MnFe2Al in I4/mmm, Ir substituting for Fe, 1 in 16 / optB88-vdW (remark: doubtful) / net spin magnetic moment per cell 0.002 μB / max. atomic spin moment m_s 2.198 μB
Si₂CGe in C2, no. 5 / DFT-HSE06 / calculated VBM–CBM gap 0.6 eV